Calculated properties

[TASK] InAlB₂N₄ [Pmm2, #25], neutral aluminum vacancy, 32-atom cell: cell spin magnetic moment = 1 μB, largest atomic spin magnetic moment = 0.371 μB
[TASK] LiMgN [F-43m], Cd substituting for Li, 1 in 16 (remark: doubtful: the moment doesn't fit the electron count, so bands are partly filled on this k-mesh): cell spin magnetic moment = 0.704 μB, largest atomic spin magnetic moment = 0.067 μB
[r²SCAN] K₂TaNbO₆ [Cm, #8], molybdenum-for-tantalum substitution, 1 in 4 (remark: doubtful: the moment doesn't fit the electron count, so bands are partly filled on this k-mesh): cell spin magnetic moment = 0.556 μB, largest atomic spin magnetic moment = 0.221 μB
[r²SCAN] WMoS2Se2 [P-6m2], V substituting for W (next to 6 S), 1 in 6 (remark: doubtful): cell spin magnetic moment = 0.267 μB, largest atomic spin magnetic moment = 0.227 μB
[r²SCAN] K₄Ta₃BiO₁₂ [Im3̄m, #229], neutral tantalum vacancy, 40-atom cell (remark: doubtful: the moment doesn't fit the electron count, so bands are partly filled on this k-mesh): cell spin magnetic moment = 4.778 μB, largest atomic spin magnetic moment = 0.612 μB
[optB88-vdW] calcium indium oxide [Cmcm, #63], neutral calcium vacancy, 28-atom cell: cell spin magnetic moment = 2 μB, largest atomic spin magnetic moment = 0.563 μB
[r2SCAN+D3(BJ)] NbOBrI₂ [C2, #5], tin-for-niobium substitution, 16.7% Sn (remark: doubtful): cell spin magnetic moment = 0.247 μB, largest atomic spin magnetic moment = 0.035 μB
[PBEsol+SOC] In₆AlAs₂Sb₅ [Cm, #8], neutral indium vacancy (site 4 of 6), 42-atom cell (remark: doubtful: the moment doesn't fit the electron count, so bands are partly filled on this k-mesh): cell spin magnetic moment = 0.565 μB, largest atomic spin magnetic moment = 0.097 μB, largest single-atom μ_orb (magnitude) = 0.004 μB
[PBEsol+SOC] InGa₂Al₃P₆ [P3m1, #156], neutral indium vacancy, 48-atom cell (remark: doubtful): cell spin magnetic moment = 1.011 μB
[HSE] tetragonal monostrontium ruthenate [I4/mcm, #140], palladium-for-ruthenium substitution, 1 in 8: cell spin magnetic moment = 16.02 μB, largest atomic spin magnetic moment = 1.488 μB
[optB86b-vdW] GaAl₄B₃N₈ [Cm, #8], neutral aluminum vacancy (site 4 of 4), 32-atom cell (remark: doubtful: the moment doesn't fit the electron count, so bands are partly filled on this k-mesh): cell spin magnetic moment = 1.91 μB, largest atomic spin magnetic moment = 0.521 μB
[r²SCAN] MnSe [I-4m2], neutral Se vacancy, 32-atom cell: cell spin magnetic moment = 0.000 μB, largest atomic spin magnetic moment = 4.505 μB